Simulation summary

α-quartz SiO2 in P3221, Au on Si's site, charge +1, spin 1, about C1 symmetry, nucleus: O with 1 Si at 1.65 Å and 1 Au at 1.87 Å, 1.87 Å from the atom with the most spin, the lower in isotropic coupling's size of 2 such by DD-PBE0 on HSE06 geometries => a_iso(¹⁷O) -11.7 MHz, anisotropic ¹⁷O hyperfine coupling constant b (A∥ = a + 2b) -24.7 MHz, quadrupolar coupling constant χ of oxygen-17 7.71 MHz, atomic spin population (Voronoi partitioning) 0.283 electrons
ferroelectric orthorhombic HfO2, interstitial H atom, charge 0, spin 1/2, about C1 symmetry, nucleus: O with 4 Hf at 2.11 to 2.27 Å, 2.62 Å from the atom with the most spin by r2SCAN on HSE06 geometries (remark: this charge is never the stable one; the electron may be partly the host's own; in a test radical the isotropic part was over 25% off the all-electron value) => a_iso(¹⁷O) -27.7 MHz, anisotropic ¹⁷O hyperfine coupling constant b (A∥ = a + 2b) -8.73 MHz